Computed values

We ran PBEsol on HSE06 geometries on a substitutional P impurity at the Ga site (P(Ga)) in cubic GaAs (charge +1, spin 1/2, about C3v symmetry, nucleus: As with 4 Ga at 2.45 to 2.47 Å, 4.0 Å from the atom with the most spin, mean of 3 alike) (remark: rough, as it's sensitive to the k-mesh; the isotropic part lacks core polarization; in a test radical the isotropic part was over 25% off the all-electron value) and found that its isotropic ⁷⁵As hyperfine coupling a is 8.16 MHz and its axial ⁷⁵As hyperfine coupling b (A∥ = a + 2b) is 2.42 MHz.